Computed values

- half-Heusler TiPtGe in F-43m, #216, uniaxial [110] strain of +1.5%, laterally clamped: PET-OMAD-S (machine-learned potential) strain energy E_s 2.989 meV/atom, uniaxial tensile stress (negative in compression) 3.659 GPa
- Y6MoO12 in R-3, #148, [11-20], [1-100] shear strain component = +1.5%: DFT-r2SCAN strain energy E_s 0.577 meV/atom, τ 0.916 GPa
- AlGaN2 in R3m, #160, (0001) plane strained biaxially by +1.6%, remaining dimensions unchanged: DFT (LDA) strain energy E_s 8.188 meV/atom, average in-plane normal stress (+ tensile, − compressive) 7.914 GPa
- spinel CdIn2O4 in Fd-3m, #227, -0.5% uniaxial deformation along [001]: PET-OMat-S (machine-learned potential) strain energy E_s 0.101 meV/atom, uniaxial tensile stress (negative in compression) -0.435 GPa
- ScGaAlN3 in Imm2, #44, +1.5% uniaxial deformation along [010]: DFT-PBEsol strain energy E_s 1.665 meV/atom, uniaxial tensile stress (negative in compression) 3.675 GPa
- HgZnTe2 in P-4m2, +3% biaxial strain in the (001) plane, other dimensions held: DFT-PBEsol strain energy E_s 15.43 meV/atom, average in-plane normal stress (+ tensile, − compressive) 2.544 GPa
- AlBAs2 in P-4m2, #115, -2% isotropic strain within the (100) plane: DFT-PBEsol strain energy E_s 10.31 meV/atom, average in-plane normal stress (+ tensile, − compressive) -4.657 GPa
- Al2Se5 in C2/m, #12, uniaxial [010] strain of -3%, laterally clamped: optB88-vdW strain energy E_s 7.136 meV/atom, uniaxial tensile stress (negative in compression) -2.983 GPa
- CsBrF2 in R-3m, #166, -0.75% isotropic strain within the (0001) plane: MS0 strain energy E_s 0.456 meV/atom, average in-plane normal stress (+ tensile, − compressive) -0.199 GPa
- InGaS2 in Pmn21, -2.4% uniaxial strain along [010]: r2SCAN+D4 strain energy E_s 4.244 meV/atom, uniaxial tensile stress (negative in compression) -2.510 GPa
- SrCuO2 in Cmcm, #63, -3% isotropic strain within the (010) plane: PET-OMAD-S (machine-learned potential) strain energy E_s 13.26 meV/atom, average in-plane normal stress (+ tensile, − compressive) -5.360 GPa
- InGaBP3 in P3m1, #156, +0.5% isotropic strain within the (0001) plane: MACE-MPA-0 (machine-learned potential) strain energy E_s 0.363 meV/atom, average in-plane normal stress (+ tensile, − compressive) 0.609 GPa